First-principles data

* BaBi2S2O4 in C2: DFT-HSE06 energy of mixing from BaBi2O6 and BaBi2S6 in the P-31m structure 4.232 meV/atom